Computed values

crystal	space group	theory	effective mass of electrons [m0]
BYNO	Fm$\bar{3}$m	r2SCAN	0.78
Cu$_{2}$ZrBr$_{6}$	R$\bar{3}$	r²SCAN+D4	2.02
AgGaO2	Pna21	r2SCAN	0.26
CaMgGe2N4	I-4	r2SCAN	0.27
delafossite copper scandium oxide	R$\bar{3}$m	r2SCAN	0.76
BaAg$_{2}$Se$_{2}$	P6$_{3}$/mmc	r²SCAN+rVV10	0.17
BaZr$_{2}$SnO$_{6}$	R3m	r²SCAN+rVV10	0.99
GeIBr	F$\bar{4}$3m	r²SCAN+rVV10	0.49
Ga$_{2}$Te$_{2}$Se	Cc	r²SCAN+rVV10	0.37
BaHfSeS2	Pnma	r2SCAN	0.36
Cd2SiO4	I4/mmm	r2SCAN	0.29
MoONCl	P2$_{1}$/m	r²SCAN+D4	1.21
Li$_{3}$AuS$_{2}$	Ibam	r²SCAN+rVV10	0.42
calcium indate	Fd$\bar{3}$m	r2SCAN	0.32
SrNb2O4	Pbcm	r2SCAN	0.98
KAg$_{2}$PS$_{4}$	I$\bar{4}$2m	r²SCAN+rVV10	0.27
AsSeI	P212121	r²SCAN+rVV10	0.66
rhombohedral silver bismuth selenide	-	r2SCAN	0.19
demicheleite-(I) (bismuth sulfoiodide)	Pnma	r²SCAN+D4	0.43
FrPb$_{2}$Ta$_{3}$O$_{10}$	Amm2	r2SCAN	0.62
Na2Sb4O7	C2/c	r2SCAN	1.18
Mg$_{2}$MnSbN	P4/mmm	r2SCAN	0.34
BaFe2Se4	I4/m	r2SCAN	2.35
bismuth bromide	P2$_{1}$/c	r²SCAN+D4	0.70
KAcO$_{2}$	R$\bar{3}$m	r2SCAN	0.41
CdSnI$_{4}$	R$\bar{3}$m	r2SCAN	0.49
LiBiOBr$_{2}$	P4/nmm	r2SCAN	0.39
CuPt-ordered In$_{0.5}$Ga$_{0.5}$As	R3m	r²SCAN+rVV10	0.03
ScSeBr	P2$_{1}$/m	r2SCAN	1.56
In$_{3}$I$_{2}$Cl	Cmcm	r²SCAN+rVV10	0.32
T2-MgAl$_{2}$C$_{2}$	P$\bar{3}$m1	r²SCAN+rVV10	0.38
anti-Ruddlesden-Popper Ca$_{4}$Sb$_{2}$O	-	r2SCAN	0.27